Computed values

Ag<sub>2</sub>HgIn<sub>2</sub>S<sub>5</sub> (space group P3m1, no. 156) by DFT (LDA) (remark: doubtful) -> N(E) within ~0.4 eV of E<sub>F</sub> 0.346 states/eV per atom